crystal & symmetry & system & functional & remark & top zone-centre optical mode [cm^-1] \\
\hline
rhombohedral Al2 As5 B2 Sb1 & R3m, no. 160 & - & PET-OMat-S (machine-learned potential) & without LO-TO splitting & 610 \\
tetragonal C1 Cd1 Ni2 Ru1 & P4/mmm, no. 123 & - & PBEsol & without LO-TO splitting & 514 \\
HfCr2TiN2 & Pm & - & SevenNet-l3i5 (machine-learned potential) & without LO-TO splitting & 517 \\
rhombohedral Co3 Ti2 Zn1 & R-3m, no. 166 & - & SevenNet-l3i5 (machine-learned potential) & without LO-TO splitting & 377 \\
tetragonal Ni6 Pt1 W1 & P4/mmm, no. 123 & - & PET-OMat-S (machine-learned potential) & without LO-TO splitting & 256 \\
orthorhombic O6 Pt3 Tc1 & Cmmm, no. 65 & - & HSE06 & without LO-TO splitting & 737 \\
tetragonal Au1 Ba1 P2 Rh1 & I-4m2, no. 119 & - & PET-OMat-S (machine-learned potential) & without LO-TO splitting & 272 \\
tetragonal Mg1 Pb2 Se1 Te2 & I4/mmm, no. 139 & - & PET-OMat-S (machine-learned potential) & without LO-TO splitting & 258 \\
tetragonal Cu2 Mg1 Pd5 & I4/mmm, no. 139 & - & PET-MAD-S 1.6 (machine-learned potential) & without LO-TO splitting & 256 \\
U2CoPtGe & Pmc21 & - & PET-OMat-S (machine-learned potential) & without LO-TO splitting & 254 \\
tetragonal Hf1 Ru1 Ta6 & I4/mmm, no. 139 & - & PET-MAD-S 1.6 (machine-learned potential) & without LO-TO splitting & 173 \\
orthorhombic C$_{7}$H$_{13}$Cl$_{2}$N & P2$_{1}$2$_{1}$2$_{1}$, no. 19 & at 0.5 GPa & rVV10 & doubtful: the cell isn't fully relaxed; without LO-TO splitting & 3057 \\
triclinic C$_{16}$H$_{30}$Si$_{2}$ & P-1, no. 2 & at 1 GPa & r2SCAN+D3(BJ) & without LO-TO splitting & 3142 \\
cubic B1 Cu2 Pd6 & Fm-3m, no. 225 & - & MACE-MPA-0 (machine-learned potential) & without LO-TO splitting & 573 \\
tetragonal Mg2 Pb1 Ti1 & P4/mmm, no. 123 & - & MACE-MPA-0 (machine-learned potential) & without LO-TO splitting & 250 \\
SrO6Br2 & C2/c & - & SevenNet-0 (machine-learned potential) & without LO-TO splitting & 768 \\
cubic Au2 Pb1 & Fd-3m, no. 227 & -1.5% biaxial strain parallel to (001) & PET-OMat-S (machine-learned potential) & without LO-TO splitting & 170 \\
Sc6MgZnN2 & R32 & - & PET-OMat-S (machine-learned potential) & doubtful; without LO-TO splitting & 423 \\
tetragonal C1 Ga2 S1 & P-4m2, no. 115 & - & PET-OMat-S (machine-learned potential) & without LO-TO splitting & 611 \\
cubic Fe1 Hf1 Hg4 & F-43m, no. 216 & - & PBEsol & without LO-TO splitting & 226 \\
tetragonal Co1 Pd3 Ta8 & P4/mmm, no. 123 & - & EAM (force field) & doubtful: it relaxed to a cell whose proportions differ from the given one's by over 8%; without LO-TO splitting & 243 \\
Zr3AlS & Cmcm & - & PBEsol & without LO-TO splitting & 451 \\
orthorhombic In5 La4 Te13 & Pbam, no. 55 & - & PBEsol & without LO-TO splitting & 182 \\
triclinic Ag1 Cu1 O4 P2 & P1, no. 1 & - & MACE-MPA-0 (machine-learned potential) & without LO-TO splitting & 1004 \\
Fe3RhSi4 & R3 & - & r2SCAN & doubtful; without LO-TO splitting & 444 \\
triclinic C$_{5}$H$_{12}$Cl$_{2}$N$_{4}$OZn & P-1, no. 2 & at 3 GPa & r2SCAN+D3(BJ) & without LO-TO splitting & 3558 \\
MnHgSSe & P3m1 & - & MACE-MPA-0 (machine-learned potential) & not the ground state; without LO-TO splitting & 259 \\
cubic Pu1 Si1 & Fm-3m, no. 225 & - & LDA & not the ground state; without LO-TO splitting & 247 \\
Cd3ZnSTe3 & R3m & - & PET-OMat-S (machine-learned potential) & without LO-TO splitting & 254 \\
C4H5BrN2O & P-1 & at 2 GPa & r2SCAN+D3(BJ) & without LO-TO splitting & 3631 \\
tetragonal As3 Ir4 La2 Mn1 & P-4m2, no. 115 & - & SevenNet-l3i5 (machine-learned potential) & not the ground state; without LO-TO splitting & 259 \\
triclinic Bi2 Se9 Y4 & P-1, no. 2 & - & MACE-MPA-0+D3(BJ) (machine-learned potential) & without LO-TO splitting & 208 \\